Simulation summary

crystal & case & theory & remark & ¹⁷O C_Q [MHz] \\
\hline
a-InGaZnO$_{4}$ & O atom (bonded to 4 In; 3.88 Å from the defect) at interstitial H (charge -1; as a hydroxyl; nearest metals Ga at 2.5 Å, In at 2.6 Å, Zn at 2.8 Å, Zn at 2.9 Å and In at 3.1 Å) & LAK on r2SCAN geometries & such values missed their lab check; a learned potential made the glass; it may ionize in a larger cell; metals trap two of the electrons, and in HSE06 such forms are almost never as stable as charge +1 & 2.26 \\